Computed values

formula  symmetry  functional  result
HgCd2O3  R-3m, #166  r²SCAN  average QTAIM charge of Hg 0.81 e; average QTAIM charge of Cd 1.29 e; average QTAIM charge of O -1.13 e
Nb12CuSn3  Pmmm, #47  r²SCAN  average QTAIM charge of Nb 0.32 e; average QTAIM charge of Cu -0.89 e; average QTAIM charge of Sn -0.99 e
Mg2Pt2Ge  C2/c, #15  r²SCAN  average QTAIM charge of Mg 1.62 e; average QTAIM charge of Pt -1.62 e; average QTAIM charge of Ge -0.01 e
RhIr2Al3  P4/mmm, #123  r²SCAN  average QTAIM charge of Rh -2.01 e; average QTAIM charge of Ir -2.34 e; average QTAIM charge of Al 2.23 e
TiRh6In5  Cmmm, #65  r²SCAN  average QTAIM charge of Ti 1.54 e; average QTAIM charge of Rh -0.79 e; average QTAIM charge of In 0.63 e
Sc2Zr5Al  Amm2, #38  r²SCAN  average QTAIM charge of Sc 1.17 e; average QTAIM charge of Zr -0.20 e; average QTAIM charge of Al -1.33 e
In2Ga5  C2/m, #12  r²SCAN  average QTAIM charge of In 0.23 e; average QTAIM charge of Ga -0.09 e
Pd4PtAg5  P-1  r²SCAN  average QTAIM charge of Pd -0.10 e; average QTAIM charge of Pt -0.33 e; average QTAIM charge of Ag 0.15 e
Ca2LaCu4Si4  Immm  r²SCAN  average QTAIM charge of Ca 1.41 e; average QTAIM charge of La 1.51 e; average QTAIM charge of Cu -0.47 e; average QTAIM charge of Si -0.61 e
V6O11F  P1, #1  r2SCAN+U  average QTAIM charge of V 2.20 e; average QTAIM charge of O -1.13 e; average QTAIM charge of F -0.77 e
Ca2C2At  C2/c  r²SCAN  average QTAIM charge of Ca 1.45 e; average QTAIM charge of C -1.03 e; average QTAIM charge of At -0.84 e
YHfSbO6  P-31c, #163  r²SCAN  average QTAIM charge of Y 2.35 e; average QTAIM charge of Hf 2.72 e; average QTAIM charge of Sb 3.06 e; average QTAIM charge of O -1.36 e
Rh3Al16  Ccce  r²SCAN  average QTAIM charge of Rh -4.98 e; average QTAIM charge of Al 0.93 e
In2GaAlTe4  C2  r2SCAN+rVV10  average QTAIM charge of In 0.53 e; average QTAIM charge of Ga 0.66 e; average QTAIM charge of Al 1.93 e; average QTAIM charge of Te -0.91 e
Sc2Rh3Ga2  C2/m  r²SCAN  average QTAIM charge of Sc 1.60 e; average QTAIM charge of Rh -1.16 e; average QTAIM charge of Ga 0.14 e
BaRhZn2Ge  P4/mmm, #123  r²SCAN  average QTAIM charge of Ba 1.15 e; average QTAIM charge of Rh -0.94 e; average QTAIM charge of Zn 0.05 e; average QTAIM charge of Ge -0.31 e
Ca3LaRh2  C2/m, #12  r²SCAN  average QTAIM charge of Ca 1.15 e; average QTAIM charge of La 1.16 e; average QTAIM charge of Rh -2.30 e
AgPtPS2  Cmc21  r²SCAN  average QTAIM charge of Ag 0.44 e; average QTAIM charge of Pt 0.17 e; average QTAIM charge of P 0.56 e; average QTAIM charge of S -0.58 e
Y2Ag2TeSe3  Cm  r2SCAN+rVV10  average QTAIM charge of Ag 0.22 e; average QTAIM charge of Y 1.95 e; average QTAIM charge of Te -0.94 e; average QTAIM charge of Se -1.13 e
PdPt2As  Cmcm, #63  r²SCAN  average QTAIM charge of Pd 0.05 e; average QTAIM charge of Pt -0.26 e; average QTAIM charge of As 0.46 e
C16H12Br2CuN8  P-1, #2  r2SCAN+rVV10  average QTAIM charge of Cu 0.97 e; average QTAIM charge of C 0.27 e; average QTAIM charge of N -0.71 e; average QTAIM charge of H 0.12 e; average QTAIM charge of Br -0.56 e
Ti6FeRu  I4/mmm, #139  r²SCAN  average QTAIM charge of Ti 0.55 e; average QTAIM charge of Fe -1.29 e; average QTAIM charge of Ru -2.00 e
Ba2Au5Ga3  Ibam, #72  r²SCAN  average QTAIM charge of Ba 1.36 e; average QTAIM charge of Au -0.79 e; average QTAIM charge of Ga 0.42 e
MgAu2Zn5  Immm, #71  r²SCAN  average QTAIM charge of Mg 1.60 e; average QTAIM charge of Au -1.35 e; average QTAIM charge of Zn 0.22 e